Simulation summary

Crystal & Symmetry & Case & Method & Remark & Result \\
\hline
gas-phase dissociative electron attachment e⁻ + GaCl2(NHtBu) → GaCl2 + NHtBu⁻ & - & - & r2SCAN-D4//ωB97X-D3(BJ) & not checked against measurements & thermochemical threshold E$_{th}$(0 K) 2.58 eV \\
amorphous multicomponent oxide with In, Ga and Zn cations in a mole ratio of 1:1:4 & - & O atom (bonded to 1 In and 2 Zn at 1.90 to 2.07 Å), no defects, quench #4 & HSE06 on r2SCAN geometries & such values missed their lab check; a learned potential made the glass & ¹⁷O quadrupole coupling C_Q (eQV_zz/h) 4.99 MHz \\
gaseous GeF3(NCMe) & - & name: (acetonitrile)trifluorogermanium & ωB97M-V//ωB97X-D3(BJ) & not checked against measurements & adiabatic ionisation potential (AIP) 6.81 eV \\
indium phosphide InP & - & point defect $\mathrm{V_{P}}$, overall spin moment 1 μB when the defect charge is +2, 0 μB when it is +1 & r2SCAN meta-GGA & one charge is never the lowest (negative U); one charge would lose its carrier to a band; such values missed their lab check & relaxation energy in charge state +1, from the equilibrium geometry of charge state +2 0.61 eV \\
SiO$_{2}$/Si(001) under 1.5% biaxial compressive strain & - & Si atom (bonded to 4 Si at 2.33 to 2.34 Å; 8.9 Å into the Si from the interface) in a stack & PBEsol ΔSCF on HSE06 geometries & atoms' shifts narrowly missed their lab check; one small model of the interface; the frozen core made Si's shifts 12% too large in test molecules & ΔE$_{B}$(Si 2p) referenced to the average line position inside the silicon -0.01 eV; Si 2p binding energy shift without final-state screening, measured from the average line inside the silicon -0.01 eV; final-state term of ΔE$_{B}$(Si 2p) relative to the mean line in the Si interior 0.00 eV \\
gas-phase dissociative electron attachment e⁻ + InMe3(NHMe2) → InMe2(NHMe2) + CH3⁻ & - & - & ωB97M-V//ωB97X-D3(BJ) & not checked against measurements & thermochemical threshold E$_{th}$(0 K) 2.83 eV \\
oxygen vacancy (V_O) close to the interface between amorphous SiO$_{2}$ and amorphous InGaZnO$_{4}$ (model 2) & - & 6.4 angstroms inside the InGaZnO$_{4}$ (amorphous) from interface 2 & TASK & one site in one model; shallow levels aren't counted; includes a wider rearrangement of the stack; a lower structure may be missing & charge state stable throughout the band gap of amorphous InGaZnO$_{4}$ 2 e \\
zinc-blende SiC & - & point defect $\mathrm{Al_{Si}}$, charge state -1, free-carrier scattering neglected, defect concentration 1 × 10²⁰ cm⁻³ & HSE06 (partly with r2SCAN force constants) + T-matrix and Boltzmann transport & the same calculation in r2SCAN missed its lab check on dopants that give free carriers; the defect's scattering is probably a little low & phonon thermal conductivity degradation (T = 300 K) 14 %; defect-induced thermal resistivity at 300 K 0.31 m K/kW \\
the gas-phase dissociation SnH3(NCO) → SnH3 + NCO & - & - & r2SCAN-D4//ωB97X-D3(BJ) & not checked against measurements & bond dissociation energy at 0 K 3.72 eV \\
indium gallium zinc oxide InGaZnO$_{4}$ & #10 & $\mathrm{V_{Zn}}$–$\mathrm{V_{Zn}}$ pair, Ga and Zn ordered in rows, charge -1, spin 1/2, about C1 symmetry, nucleus: In with 6 O at 2.08 to 2.27 Å, 2.27 Å from the atom with the most spin & PBEsol on HSE06 geometries & the isotropic part lacks core polarization & Fermi contact hyperfine parameter a of ¹¹⁵In -49.6 MHz; ¹¹⁵In anisotropic HF coupling A$_{aniso}$ (A∥ = A$_{iso}$ + 2A_aniso) 2.65 MHz \\
acac loss from adsorbed AlH(acac), giving AlH* + acac*, on Ru(0001) & - & acac: acetylacetonate & RPBE//rev-vdW-DF2 & - & E$_{a}$ from the adsorbed reactant 2.31 eV \\
NbAu2 & P6/mmm & - & r2SCAN+SOC + Boltzmann transport & the same calculation in r2SCAN missed its lab check; the phonons aren't converged; the lattice has imaginary phonons at 295 K in one or more functionals & λ$_{a}$ at 295 K, electron mean free path from (ρλ)_a/ρ$_{ph}$,a 11.5 nm; EMFP at 295 K, ∥ c (ρλ product / phonon-limited resistivity) 4.63 nm; current-weighted electron mean free path along the a axis at 295 K 11.8 nm; c-axis electron mean free path at 295 K (current-weighted average) 8.50 nm \\
C & Fd-3m & interstitial K & HSE06 hybrid DFT & - & d$_{min}$(K–C), q = +1 1.82 angstrom; d$_{min}$(K–C), q = 0 1.82 angstrom \\
wurtzite GaN with 16.7% Mg and 16.7% Zr on the cation sublattice & - & (0001) film, biaxial strain ε = +2%, one Ga$_{32}$Mg$_{8}$Zr$_{8}$N$_{48}$ quasirandom cell, no domain walls & r2SCAN+rVV10 & - & clamped-ion term e33^(0) -0.69 C/m²; ionic contribution to the piezoelectric coefficient e33 3.12 C/m²; frozen-ion elastic constant C33 356 GPa \\
krypton–osmium neutral-atom pair in isolation & - & zero of energy at infinitely separated atoms, lowest electronic state obtained & scalar-relativistic MP2 & not checked against measurements & pair potential V(r) at r = 0.5 Å 3216.5 eV; pair potential V(r) at r = 0.6 Å 1686.0 eV; pair potential V(r) at r = 0.7 Å 957.0 eV; pair potential V(r) at r = 0.8 Å 576.8 eV; pair potential V(r) at r = 0.9 Å 358.5 eV; pair potential V(r) at r = 1 Å 226.1 eV \\
ZrO$_{2}$ with the monoclinic P21/c structure, Pb acceptors on 6.25% of the cation sublattice, O-site vacancies (3.12%) providing charge compensation & - & σ = 0, single SQS configuration, Zr$_{30}$Pb$_{2}$O$_{62}$ & HSE06 on r2SCAN+rVV10 geometries & not checked against measurements & computed band gap (counting any defect levels) 4.0 eV \\
CH$_{2}$CNH adsorbed on the (10$\bar{1}$2) facet of TaSi$_{2}$ with Si as the terminating layer & - & - & detailed balance with unit sticking on rev-vdW-DF2 & this method missed its lab check on binding energies & log₁₀ of the desorption rate coefficient in s⁻¹ at 200 °C -6.8; log₁₀ of the desorption rate coefficient in s⁻¹ at 300 °C -2.4; log₁₀ of the desorption rate coefficient in s⁻¹ at 400 °C 0.7 \\
pristine m-WO$_{3}$(001) & - & ordered monolayer of the carboxylic acid C12H24O3 (R-COOH → RCOO* + H*, R = 11-hydroxyundecyl, H* on a surface anion), grafting density 3.69 molecules/nm², 2 per simulation cell & rev-vdW-DF2 & this kind of calculation missed its lab check; such tilts were far too large; protons moved, so the layer isn't quite the equation's product & tail tilt ⟨θ⟩ from the surface normal 49 deg \\
gas-phase reaction SiF3(NC4H8) → SiF3 + NC4H8 & - & NC4H8: pyrrolidino & PBE0-D3(BJ) & not checked against measurements & bond strength as the dissociation enthalpy at T = 298 K 414.0 kJ mol⁻¹; reaction entropy at 298 K and 1 bar 174 J/(mol K) \\
amorphous In-Ga-Zn oxide (In:Ga:Zn = 1:1:2) & - & Zn atom (bonded to 4 O; to 3 O without the defect; 3.69 Å from the defect) at interstitial H (charge -1; as H on metal; nearest metals Zn at 1.7 Å, Zn at 1.8 Å, Ga at 2.2 Å, Zn at 2.9 Å and Zn at 3.1 Å) & LAK on r2SCAN geometries & such values missed their lab check; a learned potential made the glass; usually not the lowest form at this charge; includes a lasting rearrangement of the glass & electric quadrupole interaction constant C_Q(⁶⁷Zn) -22.5 MHz \\
polar orthorhombic (Pca21) Hf0.5Zr0.5O2 with Ga on 6.25% of the cation sites and compensating vacancies on 1.56% of the O sites & - & (001) film at -3% biaxial strain, one quasi-random Hf15Zr15Ga2O63 cell & r2SCAN+rVV10 & not checked against measurements & ε$_{r}$^S (static, mean) 22.6; static dielectric constant perpendicular to the film plane at constant strain 27.2; average ion-clamped dielectric constant ε$_{∞}$ 4.86; static dielectric constant for E ∥ a (long axis), clamped cell 18.7; clamped static relative permittivity along b 21.8; static dielectric tensor component ε$_{33}$ at fixed strain, with 3 along the polar axis c 27.2 \\
non-crystalline Al$_{2}$O$_{3}$ with 7.2 surface OH groups per square nanometer & - & Mo(CO)6 adsorbed on a full inhibitor layer of benzotriazole (bound by benzotriazole + OH* → C6H4N3* + H2O; 3.6 per nm²), less one molecule per cell,, at a gas pressure of 10 Pa, in a 1.11 nm² simulation cell & transition-state theory on ωB97M-V//r2SCAN+rVV10 & not checked against measurements; one patch of a glass that a learned potential made; the slab has a lower form; with estimated vibrations & lg θ$_{eq}$ for molecular adsorption at 250 °C, with no reactions considered -5.9 \\
unsupported (001) nanosheet comprising 2 cationic layers of m-ZrO$_{2}$ (P21/c) & - & surface loading of 2 H$_{2}$O for every 27 Å² of each face & r2SCAN+rVV10 & not checked against measurements & avg. cation Bader charge, cation layer no. 1 from surface, avg. of both faces 2.67 e \\
beta-Si$_{3}$N$_{4}$ & #176 & $\mathrm{Si_{N}}$–$\mathrm{O_{i}}$ pair, charge 0, spin 1/2, on the N site with 3 Si at a mean 1.74 Å, about C1 symmetry, nucleus: Si with 3 N at 1.75 to 1.78 Å and 1 Si at 2.27 Å, 2.27 Å from the atom with the most spin & DD-PBE0 on HSE06 geometries & this charge is never the stable one & net unpaired spin inside the atomic Voronoi polyhedron 0.006 electrons \\
single Au atom on freestanding pristine monolayer TaS$_{2}$ in the 1H phase & - & - & rev-vdW-DF2 & the same calculation in r2SCAN+rVV10 missed its lab check & adsorption energy at the most stable site, relative to the isolated atom (positive = bound) 1.77 eV; E$_{TS}$ − E$_{free}$ atom for penetration through the sheet 1.56 eV; energy at the most stable site relative to bulk Au 1.60 eV; relative energy of the pass-through transition state (zero: Au atom in its bulk) 4.93 eV \\
aqueous Si–Ge oxidation reaction between H$_{2}$O$_{2}$ and the SiH$_{3}$–GeH$_{3}$ molecular cluster model of SiGe & - & 1 M etchant, +3 explicit H2O, multi-step oxidation & ωB97M-V/C-PCM//B3LYP-D4 & this method missed its lab check; the change with temperature is unreliable; ωB97M-V's barriers for Ge and SiGe are far above those from measured etch rates & log10(k$_{Eyring}$/s⁻¹) per bond at 80 °C with 1 mol/L etchant -9.5 \\
gas-phase reaction between TiF$_{4}$ and SiCl$_{3}$ yielding TiF$_{3}$ and SiCl$_{3}$F by abstraction & - & - & transition-state theory with Eckart tunneling on ωB97M-V//ωB97X-D3(BJ) & not checked against measurements & common logarithm of the limiting high-pressure reaction probability per collision at 100 °C -9.5; common logarithm of the limiting high-pressure reaction probability per collision at 200 °C -8.5; common logarithm of the limiting high-pressure reaction probability per collision at 300 °C -7.9; common logarithm of the limiting high-pressure reaction probability per collision at 400 °C -7.4 \\
Ge(OH)F$_{2}$–OGe(OH)$_{3}$ + H$_{3}$O⁺(aq) (Ge–O acid hydrolysis, GeO$_{2}$ cluster model) & - & with 3 extra explicit water molecules and 1 M etchant, via an associative route & LC-ωPBE-D3(BJ)/SMD//B3LYP-D4 & this method missed its lab check; in ωB97M-V/SMD it lies below a neighboring minimum, so is no barrier from that side; probably too high, as the hydronium must stay beside the bond & Gibbs free energy of TS3 (H transfer) relative to the separated reactants at 25 °C 21.0 kJ mol⁻¹ \\
Ba-alloyed SrTiO$_{3}$ perovskite with 1 Ba on the Sr sublattice per 4 formula units & - & (110) film biaxially strained by +2%, Pm structure & DFT (PBEsol) & not checked against measurements; for one orientation of the dopants & strain energy relative to the unstrained cell 40.9 meV per formula unit; mean in-plane stress (positive for tension) 5.2 GPa \\
the Σ43 (761)[-111] symmetric tilt grain boundary in fcc Al & - & - & r2SCAN meta-GGA & this method missed its lab check & GB energy 0.514 J/m²; excess volume per unit interface area 0.32 angstrom \\
the gas-phase reaction Si(OCH3)3(CH2CH2CH3) + cyclo[OSiH2OSiH2] → Si(OCH3)2(CH2CH2CH3)(OSiH2OSiH2OCH3) & - & second reactant: a molecular model of a siloxane ring of two Si; surface modeled: silica & ωB97X-D3(BJ) & - & entropy of reaction at 298 K and 1 bar -158.4 J/(mol K); zero-point energy difference (products minus reactants) 5.4 kJ mol⁻¹ \\
non-crystalline Al$_{2}$SiO$_{5}$ & - & one N2 molecule, at the bottleneck of one cell, ring of 2 Al, 3 Si and 5 O atoms, centered 1.59 Å from the nearest atom of the unperturbed glass, shortest N–Al distance 2.05 Å & r2SCAN+rVV10 & not checked against measurements; a learned potential made the glass & bottleneck energy of the easiest permeation path through the glass, relative to the permeant in vacuum 3.38 eV; bottleneck energy of the easiest diffusion path through the glass, relative to the most stable site 2.61 eV; ΔZPE (permeation barrier) 0.08 eV \\